With DFT-LDA, we obtain for BeI2 in I41/acd a theoretical electronic band gap of 3.59 eV.